Relaxed structures from a DFT study of Co on Ga's site at the threading screw (c-type) dislocation in GaN (P63mc)

They can include metastable forms and reference structures, such as a clean host or a free molecule. Learned potentials proposed many of the starting structures, and made any amorphous part.

The defect in the dipole's cell (CoGa335N336, charge -2, net moment 1.7 μB), relaxed in r2SCAN:
672
Lattice="17.5781 -19.2567 2.5678 20.6375 19.2567 -2.5087 0 0 10.3674" pbc="T T T"
N 15.382 13.289 -1.387
N 16.969 10.53 -1.337
N 23.312 10.56 -1.301
N 24.89 13.33 -1.288
N 20.138 10.551 -1.24
N 18.54 13.314 -1.182
N 21.715 13.325 -1.155
N 23.282 16.095 -0.984
Ga 13.753 8.696 -0.919
Ga 26.525 8.725 -0.888
N 20.104 16.087 -0.937
Ga 15.347 11.449 -0.798
Ga 15.351 5.946 -0.66
Ga 24.94 5.971 -0.682
Ga 16.945 8.7 -0.683
Ga 23.335 8.722 -0.667
Ga 24.923 11.476 -0.73
Ga 20.14 8.715 -0.597
Ga 18.533 11.461 -0.615
Ga 21.729 11.47 -0.594
Ga 16.923 14.212 -0.567
Ga 18.551 5.959 -0.511
Ga 21.747 5.97 -0.516
Ga 20.117 14.215 -0.453
Ga 23.314 14.223 -0.505
Ga 23.357 3.228 -0.355
Ga 16.966 3.209 -0.33
Ga 20.164 3.218 -0.284
N 4.239 3.238 -0.248
Ga 18.498 16.959 -0.228
Ga 21.69 16.966 -0.217
Ga 12.201 0.462 0.022
Ga 15.395 0.466 -0.009
Ga 18.59 0.468 -0.001
Ga 21.784 0.476 0
N 32.81 3.244 0.023
N 7.487 3.227 0.055
N 9.259 0.383 0.234
Ga 2.622 2.287 0.237
Ga 23.407 -2.265 0.367
Ga 5.82 2.285 0.354
Ga 34.438 2.27 0.404
N 28.252 -3.207 0.474
Ga 13.83 -2.282 0.482
N 9.05 5.947 0.498
N 31.23 5.98 0.482
Ga 26.601 -2.245 0.594
Ga 31.245 2.284 0.695
N 29.572 3.247 0.65
N 10.621 8.699 0.691
N 29.655 8.739 0.738
Ga 24.994 -5.015 0.769
N 8.945 -3.144 0.778
N 10.736 3.213 0.8
N 7.426 -5.923 0.921
Ga 12.244 -5.019 0.909
Ga 10.633 -2.241 0.938
Ga 9.048 2.384 0.864
Ga 7.392 5.029 0.869
Ga 32.87 5.029 0.861
N 28.062 5.979 0.928
N 12.225 5.941 0.968
N 13.796 8.693 1.037
Ga 10.649 -7.767 1.143
Ga 26.57 -7.787 1.073
N 31.404 -3.202 1.147
Ga 8.986 7.776 1.145
N 26.484 8.737 1.068
Ga 28.159 -5.007 1.177
N 15.393 11.438 1.156
N 24.896 11.499 1.226
N 5.806 -3.163 1.319
N 26.502 3.176 1.322
Ga 29.708 5.036 1.322
N 15.378 5.918 1.297
N 24.909 5.956 1.273
N 16.969 8.685 1.271
N 23.316 8.722 1.287
N 18.552 11.466 1.339
Ga 29.741 -7.793 1.44
Ga 9.06 -4.982 1.364
Ga 29.786 -2.108 1.391
N 13.809 3.134 1.436
Ga 10.584 5.022 1.385
N 18.56 5.931 1.444
N 21.738 5.946 1.439
N 20.142 8.707 1.357
N 21.724 11.481 1.36
N 16.971 14.228 1.388
Ga 7.476 -7.769 1.5
N 34.511 -3.167 1.531
Ga 12.165 7.784 1.533
Ga 28.113 7.808 1.546
N 20.131 14.238 1.501
N 23.302 14.254 1.45
N 16.983 3.163 1.627
N 23.346 3.18 1.602
Ga 13.756 10.535 1.645
Ga 31.323 -5.04 1.686
N 7.158 -0.371 1.667
N 28.285 0.367 1.678
N 20.167 3.176 1.672
Ga 26.52 10.568 1.717
N 18.536 16.996 1.726
N 21.702 17.002 1.738
Ga 5.871 -5.03 1.787
N 4.154 -0.39 1.811
Ga 28.136 2.293 1.814
Ga 26.537 5.05 1.806
Ga 15.349 7.78 1.838
Ga 24.933 7.808 1.846
Ga 15.363 13.258 1.845
Ga 7.391 -2.252 1.891
N 1.009 -0.408 1.863
N 32.862 -0.374 1.905
N 36.049 -0.407 1.936
N 15.422 0.392 1.947
N 25.003 0.407 1.92
Ga 13.756 5.024 1.865
Ga 16.949 10.526 1.894
Ga 23.331 10.559 1.928
Ga 24.922 13.32 1.94
N 12.254 0.284 1.979
N 18.602 0.416 1.955
N 21.794 0.421 1.957
Ga 18.548 7.789 1.996
Ga 21.742 7.802 1.999
Ga 20.137 10.547 1.99
Ga 18.532 13.291 2.047
N 29.538 -0.258 2.134
Ga 12.235 2.217 2.053
Ga 16.956 5.039 2.094
Ga 23.348 5.054 2.076
Ga 21.725 13.304 2.074
Ga 4.239 -2.279 2.192
Ga 32.882 -2.297 2.163
N 2.61 2.35 2.194
Ga 20.154 5.047 2.157
Ga 23.311 16.059 2.242
N 15.387 -16.027 2.32
N 18.6 -16.025 2.258
N 17.024 -2.337 2.276
N 20.218 -2.328 2.253
N 23.423 -2.327 2.325
Ga 8.804 0.345 2.31
Ga 15.389 2.287 2.314
Ga 24.958 2.305 2.26
N 5.796 2.379 2.304
Ga 20.112 16.045 2.29
N 13.841 -2.363 2.434
Ga 18.576 2.298 2.391
Ga 21.768 2.304 2.384
N 34.433 2.343 2.364
N 16.997 -13.288 2.509
N 20.207 -13.286 2.513
N 18.618 -5.071 2.481
N 21.817 -5.064 2.525
N 18.607 -10.549 2.608
N 17.013 -7.811 2.63
N 20.214 -7.807 2.614
N 15.422 -5.079 2.584
N 26.659 -2.34 2.57
Ga 2.588 0.46 2.595
Ga 5.71 0.473 2.587
N 13.791 -13.28 2.661
N 23.421 -13.292 2.69
N 15.404 -10.548 2.688
N 21.814 -10.548 2.682
N 23.415 -7.803 2.749
N 25.016 -5.053 2.725
Ga 17.016 -0.453 2.696
Ga 20.2 -0.446 2.692
Ga 23.399 -0.435 2.707
Ga 26.612 -0.425 2.714
Ga 34.457 0.438 2.712
Ga 37.636 0.451 2.678
Ga 31.333 0.558 2.698
N 31.221 2.451 2.678
Ga 17.001 -16.975 2.813
N 13.814 -7.812 2.797
Ga 13.851 -0.46 2.754
N 8.957 2.269 2.819
N 7.419 5.058 2.823
N 32.848 5.088 2.818
N 25.015 -10.555 2.913
N 12.201 -10.53 2.914
N 12.233 -5.088 2.862
N 10.679 -2.421 2.898
N 26.603 -7.804 3.03
Ga 18.625 -3.2 2.973
Ga 21.816 -3.189 3.003
Ga 4.194 3.21 2.978
Ga 15.411 -14.227 3.134
Ga 18.601 -14.223 3.065
Ga 21.789 -14.222 3.148
N 10.609 -7.767 3.101
N 28.209 -5.074 3.133
Ga 15.449 -3.209 3.066
Ga 10.719 -0.533 3.107
N 9.031 7.765 3.104
Ga 17.014 -11.471 3.241
Ga 20.2 -11.467 3.24
Ga 17.032 -5.959 3.202
Ga 20.215 -5.95 3.177
Ga 25.021 -3.165 3.168
Ga 15.431 -8.717 3.344
Ga 18.616 -8.712 3.256
Ga 21.8 -8.707 3.319
Ga 23.4 -5.941 3.3
N 9.007 -4.99 3.326
Ga 7.373 3.177 3.268
Ga 32.868 3.207 3.252
N 10.629 4.973 3.347
N 29.633 5.045 3.282
Ga 13.827 -11.466 3.393
Ga 23.384 -11.47 3.4
N 29.788 -7.806 3.398
Ga 13.855 -5.97 3.385
Ga 12.303 -3.237 3.365
N 29.96 -2.471 3.424
Ga 24.978 -8.713 3.532
N 7.43 -7.751 3.457
N 12.207 7.751 3.491
N 28.067 7.802 3.503
Ga 12.239 -8.7 3.573
Ga 26.566 -5.95 3.595
N 31.416 -5.093 3.637
N 13.792 10.526 3.601
Ga 10.65 -11.461 3.686
Ga 10.654 -5.93 3.728
N 5.839 -4.979 3.746
Ga 28.232 -3.226 3.655
Ga 8.98 5.924 3.722
Ga 31.288 5.95 3.708
N 26.485 10.568 3.673
N 27.968 2.254 3.774
N 13.801 4.985 3.823
N 26.466 5.042 3.763
N 15.381 7.763 3.794
N 24.897 7.803 3.801
N 16.966 10.535 3.848
N 15.375 13.301 3.796
Ga 9.062 -8.691 3.904
Ga 28.152 -8.716 3.863
N 7.423 -2.172 3.85
Ga 29.644 3.206 3.876
N 18.556 7.779 3.949
Ga 10.574 8.698 3.918
N 20.136 10.554 3.944
N 23.31 10.564 3.883
N 24.889 13.331 3.896
Ga 29.749 -5.971 4.03
Ga 9.077 -3.163 3.982
N 12.248 2.176 3.997
Ga 10.57 3.139 3.995
N 16.973 5.011 4.049
N 23.311 5.038 4.03
N 21.727 7.795 3.953
Ga 29.702 8.723 3.965
N 18.535 13.319 4.003
N 21.713 13.327 4.029
Ga 7.474 -5.927 4.149
N 32.98 -2.262 4.115
N 4.245 -2.233 4.148
N 20.146 5.026 4.111
Ga 29.718 -0.727 4.15
N 24.881 2.277 4.213
Ga 12.158 5.931 4.194
Ga 28.11 5.972 4.157
N 20.099 16.089 4.247
N 23.279 16.096 4.2
N 15.391 2.246 4.268
N 18.568 2.264 4.345
N 21.736 2.273 4.338
Ga 13.752 8.699 4.265
Ga 26.522 8.729 4.297
Ga 31.373 -3.298 4.396
Ga 15.343 11.457 4.386
Ga 5.888 -3.174 4.543
N 2.632 0.499 4.549
N 5.84 0.532 4.52
Ga 15.349 5.948 4.523
Ga 24.929 5.983 4.502
Ga 16.943 8.703 4.501
Ga 23.331 8.727 4.517
Ga 24.922 11.478 4.454
N 20.166 -0.483 4.647
N 37.657 0.49 4.634
Ga 26.519 3.245 4.552
Ga 20.137 8.718 4.587
Ga 18.53 11.465 4.569
Ga 21.727 11.472 4.59
Ga 16.917 14.219 4.62
N 13.781 -0.509 4.71
N 16.984 -0.49 4.651
N 23.319 -0.482 4.661
N 26.396 -0.491 4.671
N 31.295 0.424 4.658
N 34.477 0.482 4.667
Ga 13.749 3.198 4.658
Ga 18.547 5.962 4.672
Ga 21.74 5.975 4.668
Ga 20.114 14.217 4.732
Ga 23.312 14.224 4.68
N 16.996 -16.917 4.77
Ga 34.504 -3.224 4.759
Ga 23.337 3.238 4.828
N 18.605 -3.227 4.928
Ga 7.5 -0.405 4.905
Ga 27.998 0.505 4.916
N 4.239 3.238 4.936
Ga 16.961 3.211 4.853
Ga 20.154 3.222 4.9
N 18.6 -14.176 5.019
N 15.397 -3.231 5.022
N 21.808 -3.225 4.959
Ga 4.247 -0.449 5.044
Ga 18.49 16.962 4.958
Ga 21.686 16.966 4.968
N 15.401 -14.18 5.09
N 21.797 -14.168 5.102
N 20.215 -5.965 5.131
N 25.013 -3.225 5.127
Ga 1.041 -0.461 5.091
Ga 32.864 -0.499 5.109
N 10.463 -0.407 5.09
N 17.005 -11.442 5.195
N 20.207 -11.44 5.194
N 18.611 -8.704 5.209
N 17.009 -5.966 5.157
Ga 36.065 -0.474 5.166
Ga 12.199 0.463 5.206
Ga 15.39 0.467 5.175
Ga 18.577 0.469 5.183
Ga 21.75 0.479 5.185
Ga 24.889 0.506 5.156
N 7.487 3.227 5.239
N 32.807 3.211 5.21
N 13.805 -11.438 5.348
N 15.406 -8.702 5.298
N 21.815 -8.707 5.273
N 13.798 -5.96 5.341
N 23.42 -5.967 5.257
N 12.168 -3.204 5.329
N 23.409 -11.452 5.354
N 9.259 0.383 5.418
Ga 2.623 2.287 5.421
Ga 15.404 -16.062 5.544
Ga 18.591 -16.052 5.486
N 12.199 -8.697 5.53
N 25.015 -8.722 5.489
Ga 17.013 -2.283 5.504
Ga 20.202 -2.279 5.481
Ga 23.39 -2.267 5.549
Ga 5.821 2.285 5.538
N 10.607 -11.455 5.643
N 26.617 -5.967 5.553
N 28.244 -3.188 5.622
Ga 34.449 2.258 5.588
Ga 17.007 -13.304 5.738
Ga 20.19 -13.298 5.742
N 10.59 -5.931 5.688
Ga 18.615 -5.034 5.711
Ga 13.828 -2.282 5.666
N 9.05 5.947 5.682
N 31.232 5.968 5.665
Ga 18.606 -10.545 5.838
N 28.199 -8.732 5.821
Ga 20.207 -7.787 5.843
Ga 15.429 -5.036 5.814
Ga 21.803 -5.029 5.754
Ga 26.571 -2.251 5.764
Ga 31.257 2.201 5.848
N 29.594 3.199 5.829
Ga 13.829 -13.298 5.891
Ga 23.375 -13.305 5.916
Ga 15.423 -10.545 5.918
Ga 21.793 -10.544 5.911
N 9.018 -8.694 5.86
Ga 17.02 -7.79 5.861
N 10.62 8.699 5.875
N 29.657 8.733 5.922
Ga 13.833 -7.788 6.028
Ga 23.393 -7.787 5.978
N 29.79 -5.959 5.985
Ga 24.984 -5.019 5.953
N 8.944 -3.144 5.962
Ga 9.048 2.383 6.048
N 10.736 3.213 5.984
Ga 32.866 5.009 6.045
Ga 24.979 -10.556 6.14
Ga 12.237 -10.541 6.142
N 7.426 -5.922 6.105
Ga 12.243 -5.019 6.093
Ga 10.632 -2.241 6.122
Ga 7.392 5.029 6.053
N 28.07 5.964 6.112
N 12.225 5.942 6.151
N 13.795 8.695 6.221
Ga 10.649 -7.767 6.327
Ga 26.569 -7.785 6.256
N 31.366 -3.163 6.331
Ga 8.986 7.776 6.329
N 26.487 8.732 6.252
N 15.391 11.443 6.339
Ga 28.148 -4.995 6.355
N 24.897 11.498 6.41
Ga 9.06 -4.982 6.548
N 5.805 -3.162 6.503
N 26.502 3.175 6.512
Ga 29.717 5.009 6.496
N 15.378 5.919 6.48
N 24.91 5.955 6.458
N 16.968 8.687 6.455
N 20.141 8.708 6.541
N 23.317 8.722 6.471
N 18.55 11.47 6.523
N 21.723 11.482 6.544
Ga 29.739 -7.787 6.626
N 13.808 3.134 6.62
Ga 10.584 5.022 6.569
N 18.559 5.932 6.628
N 21.738 5.947 6.623
N 16.964 14.239 6.574
N 23.301 14.254 6.634
Ga 7.475 -7.768 6.684
N 34.497 -3.159 6.718
Ga 29.701 -2.191 6.729
Ga 12.165 7.784 6.716
Ga 28.117 7.798 6.729
N 20.129 14.241 6.685
N 16.982 3.163 6.811
N 23.343 3.181 6.786
Ga 13.754 10.538 6.828
Ga 31.318 -5.023 6.866
N 7.157 -0.37 6.851
N 28.192 0.357 6.89
N 20.165 3.177 6.856
Ga 26.521 10.565 6.901
N 18.526 17.001 6.911
N 21.698 17.003 6.922
Ga 5.87 -5.029 6.971
N 1.005 -0.407 7.048
N 4.153 -0.39 6.995
Ga 28.139 2.291 7.011
Ga 13.756 5.025 7.049
Ga 26.538 5.049 6.994
Ga 15.349 7.782 7.021
Ga 24.934 7.807 7.03
Ga 15.356 13.264 7.028
Ga 7.39 -2.252 7.075
N 36.036 -0.405 7.125
N 32.816 -0.349 7.087
N 15.42 0.392 7.131
N 18.598 0.416 7.14
N 21.784 0.422 7.144
N 24.981 0.409 7.119
Ga 16.947 10.529 7.077
Ga 23.331 10.56 7.112
Ga 24.922 13.32 7.123
N 12.253 0.284 7.163
Ga 12.235 2.217 7.237
Ga 18.547 7.79 7.18
Ga 21.741 7.803 7.184
Ga 20.135 10.55 7.174
Ga 18.527 13.297 7.23
Ga 32.865 -2.273 7.347
N 29.446 -0.299 7.266
Ga 16.956 5.04 7.278
Ga 20.154 5.048 7.342
Ga 23.348 5.055 7.261
Ga 21.723 13.305 7.257
N 18.601 -16.024 7.442
Ga 4.237 -2.279 7.376
N 20.212 -2.327 7.437
Ga 24.956 2.307 7.448
N 2.61 2.35 7.378
Ga 23.308 16.06 7.426
N 15.39 -16.029 7.501
N 17.021 -2.337 7.46
N 23.41 -2.326 7.508
Ga 8.803 0.345 7.494
Ga 15.389 2.287 7.498
N 34.437 2.345 7.546
N 5.796 2.379 7.487
Ga 20.105 16.048 7.474
N 13.84 -2.363 7.618
Ga 18.575 2.298 7.575
Ga 21.767 2.305 7.569
N 16.997 -13.29 7.693
N 20.207 -13.287 7.697
N 18.615 -5.071 7.665
N 21.812 -5.066 7.709
N 26.629 -2.349 7.74
N 13.787 -13.291 7.847
N 18.606 -10.55 7.791
N 17.011 -7.813 7.814
N 20.212 -7.808 7.798
N 15.421 -5.08 7.768
Ga 2.586 0.461 7.779
Ga 5.709 0.473 7.771
N 31.228 2.389 7.846
N 23.42 -13.293 7.874
N 15.401 -10.552 7.872
N 21.812 -10.549 7.866
N 23.412 -7.805 7.933
N 25.005 -5.059 7.909
Ga 13.85 -0.46 7.938
Ga 17.014 -0.453 7.881
Ga 20.196 -0.446 7.878
Ga 23.39 -0.435 7.897
Ga 26.598 -0.437 7.907
Ga 34.426 0.441 7.891
Ga 31.204 0.497 7.934
Ga 37.628 0.452 7.863
Ga 17.004 -16.976 7.996
N 13.813 -7.814 7.981
N 12.232 -5.089 8.046
N 8.957 2.268 8.003
N 7.419 5.058 8.007
N 32.844 5.073 7.999
N 25.013 -10.557 8.096
N 12.2 -10.535 8.098
N 10.678 -2.422 8.082
Ga 18.601 -14.223 8.249
N 26.598 -7.812 8.211
Ga 15.448 -3.209 8.25
Ga 18.622 -3.2 8.157
Ga 21.809 -3.19 8.187
Ga 4.194 3.21 8.162
Ga 15.411 -14.231 8.319
Ga 21.789 -14.223 8.332
N 10.609 -7.769 8.285
N 28.185 -5.079 8.312
Ga 25.005 -3.171 8.35
Ga 10.718 -0.534 8.291
N 9.031 7.764 8.287
Ga 17.013 -11.473 8.425
Ga 20.2 -11.468 8.424
Ga 18.614 -8.713 8.44
Ga 17.03 -5.96 8.386
Ga 20.212 -5.952 8.361
Ga 32.859 3.185 8.427
Ga 15.43 -8.72 8.528
Ga 21.798 -8.709 8.503
Ga 23.393 -5.944 8.485
N 9.007 -4.991 8.509
Ga 12.303 -3.238 8.549
Ga 7.373 3.177 8.452
N 10.629 4.973 8.531
N 29.644 5.037 8.456
Ga 13.825 -11.472 8.577
Ga 23.383 -11.472 8.584
N 7.431 -7.753 8.641
N 29.785 -7.802 8.582
Ga 13.854 -5.972 8.569
N 29.867 -2.513 8.64
Ga 24.974 -8.717 8.716
N 12.208 7.749 8.675
N 28.071 7.795 8.686
Ga 12.238 -8.704 8.757
Ga 26.556 -5.961 8.778
N 31.413 -5.086 8.812
N 13.794 10.521 8.784
Ga 10.65 -11.469 8.869
Ga 10.654 -5.931 8.912
N 5.839 -4.98 8.93
Ga 28.173 -3.235 8.882
N 26.482 5.023 8.949
Ga 8.98 5.923 8.906
Ga 31.292 5.948 8.89
N 26.486 10.565 8.857
Ga 28.151 -8.716 9.047
N 7.422 -2.173 9.034
N 28.025 2.221 8.964
N 13.803 4.984 9.007
N 15.382 7.76 8.977
N 24.902 7.795 8.985
Ga 9.062 -8.694 9.087
Ga 29.67 3.205 9.06
N 18.559 7.776 9.133
N 21.731 7.791 9.137
Ga 10.575 8.696 9.102
Ga 29.703 8.721 9.148
Ga 29.741 -5.961 9.205
Ga 9.076 -3.163 9.166
N 12.249 2.176 9.182
Ga 10.571 3.139 9.179
N 16.976 5.009 9.233
N 23.32 5.03 9.214
Ga 7.474 -5.929 9.332
N 4.244 -2.233 9.332
N 32.956 -2.234 9.298
N 20.151 5.023 9.295
Ga 28.118 5.965 9.34
Co 30.05 -0.804 9.425
N 24.909 2.27 9.398
Ga 12.158 5.929 9.378
N 15.395 2.245 9.452
N 18.574 2.263 9.53
N 21.75 2.27 9.522
Ga 31.345 -3.286 9.576
Ga 5.887 -3.175 9.727
N 2.628 0.499 9.733
N 5.839 0.532 9.704
Ga 26.557 3.216 9.733
N 16.992 -0.49 9.836
N 20.187 -0.481 9.833
N 34.449 0.493 9.848
N 37.647 0.491 9.818
Ga 13.752 3.197 9.842
Ga 34.486 -3.208 9.941
N 13.784 -0.508 9.894
N 23.376 -0.477 9.851
N 26.553 -0.472 9.865
N 16.996 -16.917 9.953
Ga 28.263 0.427 10.026
N 31.215 0.542 10.015
N 18.61 -3.225 10.112
N 21.819 -3.22 10.144
Ga 7.5 -0.405 10.088
N 18.599 -14.176 10.203
N 15.4 -3.231 10.206
Ga 4.245 -0.449 10.227
N 15.401 -14.181 10.274
N 21.796 -14.169 10.286
N 17.01 -5.966 10.341
N 20.218 -5.963 10.316
N 25.036 -3.215 10.313
Ga 1.034 -0.459 10.274
Ga 32.82 -0.462 10.305
Ga 36.046 -0.467 10.344
N 10.463 -0.407 10.273
Ga 24.982 0.494 10.323
N 17.005 -11.443 10.378
N 20.207 -11.439 10.378
N 18.611 -8.703 10.393
N 23.426 -5.964 10.442
N 23.409 -11.452 10.538
N 13.803 -11.442 10.531
N 15.406 -8.704 10.482
N 21.816 -8.705 10.457
N 13.799 -5.96 10.525
N 12.169 -3.203 10.512
Ga 15.404 -16.063 10.729
Ga 18.591 -16.053 10.67
N 12.2 -8.697 10.713
N 25.015 -8.724 10.673
N 26.622 -5.972 10.738
Ga 17.017 -2.283 10.688
Ga 20.21 -2.278 10.665
N 10.61 -11.457 10.826
Ga 17.006 -13.304 10.922
Ga 20.19 -13.297 10.926
N 10.591 -5.931 10.872
Ga 18.618 -5.033 10.895
Ga 21.808 -5.027 10.938
Ga 18.606 -10.545 11.021
N 9.019 -8.696 11.044
N 28.199 -8.735 11.005
Ga 17.021 -7.79 11.044
Ga 20.208 -7.786 11.027
Ga 15.43 -5.036 10.998
Ga 13.825 -13.305 11.072
Ga 23.375 -13.305 11.1
Ga 15.422 -10.547 11.101
Ga 21.793 -10.543 11.095
Ga 13.834 -7.788 11.211
Ga 23.395 -7.785 11.162
N 29.797 -5.969 11.164
Ga 24.979 -10.556 11.324
Ga 12.238 -10.542 11.325
